crystal; system; theory; remark; result
butanal adsorbed on amorphous SiO2 with 2.1 OSiMe3 and 2.1 OH per nm²; adsorbed without dissociation, 0.69/nm²; rev-vdW-DF2//r2SCAN+rVV10; "not checked against measurements; one small patch, and a learned potential made the glass; the surface is metastable, as it has a lower form; at best metastable, as a reacted form is lower in r2SCAN+rVV10"; adsorption energy, defined as E(adsorbate/surface) − E(surface) − E(free adsorbate) -0.60 eV
Mo(110) (clean surface); "H2 adsorbed on a full inhibitor layer of pyrrole (bound by pyrrole → C4H4N* + ½ H2; 4.6 per nm²), 1.54 nm² surface unit cell, gas-phase pressure of 10 Pa"; transition-state theory on r2SCAN+rVV10; this method missed its lab check on layers' densities and losses; log10 θeq of the intact molecule at 250 °C, neglecting reactions -7.7